Computed values

- trigonal TaSnTiSe6 [P3m1], I-on-Se substitution (site 6 of 6), 1 in every 24 substituted: r2SCAN+D3(BJ) density of states within about 0.4 eV of the Fermi energy 0.299 states/eV per atom
- orthorhombic PtPd3Zr2Si4 [C222]: DFT (r2SCAN) density of states within about 0.4 eV of the Fermi energy 0.493 states/eV per atom, ΔE_mix vs. I4/mmm ZrPt2Si2 and I4/mmm ZrPd2Si2 -7.438 meV atom⁻¹